First-principles data

* zirconium silicate in I4$_{1}$/amd, N$_{\mathrm{O}}$–F$_{\mathrm{O}}$ complex: HSE06 (remark: the host may rearrange around F_O–N_O(-2); shallow levels aren't counted) lowest stable charge -2 e
* Mn$_{4}$CoAl$_{5}$ in P4/mmm, (001) slab, outermost layer Al, subsurface Mn, Al and Co and, on the other side, outermost layer Mn, subsurface Al, Mn, Al, Mn, Al and Co: r²SCAN mean surface energy 1.94 J/m², mean tensile surface stress averaged over directions 0.4 N/m
* Sc5Bi4Te in I4/m, (110) surface, ending in ScBi over ScBi, ScBi and ScBi and, on the other side, ending in ScTe over ScBi: r2SCAN+rVV10 mean surface energy 0.91 J/m², mean tensile surface stress averaged over directions 0.8 N/m
* VTe3 in Cmcm: r2SCAN+rVV10 magnetic moment 0.0 μB per atom
* iron mononitride in F$\bar{4}$3m, (331) slab, outermost layer a half layer of Fe, subsurface a half layer of N and Fe, from the bulk band edges: r²SCAN electron affinity 4.1 eV
* W2MoSe6 in P-6m2, W vacancy: r2SCAN+rVV10 with HSE06 band edges zero phonon line (electron capture at charge 0) 0.88 eV, relaxation energy (electron capture at charge 0) 0.06 eV, emission peak if radiative (electron capture at charge 0) 0.82 eV, emission width at 300 K (electron capture at charge 0) 0.13 eV
* V$_{2}$W$_{2}$Mo$_{3}$ in C2/m, (001) slab, outermost layer a half layer of Mo, subsurface V: r²SCAN surface energy 3.6 J/m²
* silver gallium oxide in Pna2$_{1}$, neutral point defect v$_{\mathrm{O}}$, 4a site (0.12, 0.17, 0.43), O-rich conditions: r²SCAN formation energy 3.0 eV
* W$_{2}$MoSe$_{2}$S$_{4}$ in P$\bar{6}$m2, point defect N$_{\mathrm{S}}$, 2h site at (1/3, 2/3, 0.41), under growth conditions most favorable to the defect: r2SCAN+rVV10 with HSE06 band edges formation energy with Fermi level at valence band top (charge 0) 1.52 eV, formation energy with Fermi level at valence band top (charge -1) 1.86 eV
* Zr$_{4}$NbC$_{5}$ in I4/mmm, (101) slab, outermost layer a half layer of Zr, subsurface C, Zr, C, Zr, C and Nb and, on the other side, outermost layer a half layer of Zr, subsurface C, Zr, C and Nb: r²SCAN mean surface energy 3.39 J/m², mean tensile surface stress averaged over directions 0.5 N/m
* ordered CuIn$_{0.5}$Ga$_{0.5}$S$_{2}$ in I$\bar{4}$, point defect v$_{\mathrm{Ga}}$, at the chemical potential limit most favorable to the defect: r2SCAN with HSE06 band edges (remark: further charges may be stable) formation energy with Fermi level at valence band top (charge +1) 2.60 eV, formation energy with Fermi level at valence band top (charge -2) 3.24 eV, formation energy with Fermi level at valence band top (charge -3) 4.87 eV
* tricalcium tungstate in R$\bar{3}$, (11$\bar{2}$0) slab, outermost layer a half layer of O, subsurface 2 Ca, 2 O and Ca, from the bulk band edges: HSE06 ionization energy 5.8 eV
* ordered LiTa$_{0.75}$Nb$_{0.25}$O$_{3}$ in R3, point defect W$_{\mathrm{Ta}}$, site at 0 0 0.39, multiplicity 3, Wyckoff letter a: r2SCAN with HSE06 band edges unpaired electrons (charge +1) 0.00, unpaired electrons (charge 0) 1, unpaired electrons (charge -1) 2, unpaired electrons (charge -2) 3
* delafossite YbAgO$_{2}$, (01$\bar{1}$2) slab, outermost layer O, subsurface YbAg: r²SCAN tensile surface stress averaged over directions 0.1 N/m
* Mg$_{6}$SnO$_{8}$ in Fm$\bar{3}$m, point defect Mg$_{\mathrm{Sn}}$: r2SCAN with HSE06 band edges (remark: further charges may be stable; The perfect crystal gains by a distortion that a defect or a carrier set off in another calculation, so it is probably unstable at 0 K, and these numbers are for the undistorted form) transition level above valence band (-1/-2) 2.59 eV, transition level below conduction band (-1/-2) 2.98 eV
* ZnGeAsP in Cc, C on As's site: HSE06 transition level above valence band (0/-1) 0.03 eV, transition level below conduction band (0/-1) 1.58 eV